compound & system & theory & remark & ΔG‡ at 25 °C (maximum rise in G from the reactants or any prior minimum) [kJ mol⁻¹] \\
\hline
the aqueous cleavage of the Si-O bond of SiF3-OSiH3 (a cluster model of SiO2) by HF with acetic acid & 3 further explicit waters, etchant at 1 mol/L, its parts already together, an alternative to the lowest path found, associative path & ωB97M-V/SMD//B3LYP-D4 & this method missed its lab check & 30.4 \\